First-principles data

| compound | symmetry | system | theory | computed band gap E_g [eV] |
|---|---|---|---|---|
| ordered Mg0.75Hg0.25Se | P-43m | +0.8% biaxial strain in the (111) plane | TASK | 2.5 |